{"formula": "MgRuAs", "sg": "P-62m", "case": "(10-10) face, thickness t = 17.3 Å", "xc": "GGA-PBEsol", "density of states within about 0.2 eV of the Fermi energy [states/eV per atom]": 0.545}
{"formula": "MnCo2Ga3", "sg": "P4/mmm", "case": "(110) surface, 3.9 Å film", "xc": "GGA-PBEsol", "density of states within about 0.2 eV of the Fermi energy [states/eV per atom]": 1.244, "spin polarization around the Fermi energy [%]": -62.23, "largest atomic spin magnetic moment [μ_B]": 3.505}
{"formula": "TiIrAl2", "case": "(100) film, about 8 Å thick, with Ge for the outermost Al", "xc": "HSE", "density of states within about 0.2 eV of the Fermi energy [states/eV per atom]": 0.498}
{"formula": "TaMo8", "sg": "I4/mmm", "case": "(110) face, thickness t = 13.3 Å", "xc": "HISS", "density of states within about 0.2 eV of the Fermi energy [states/eV per atom]": 0.485}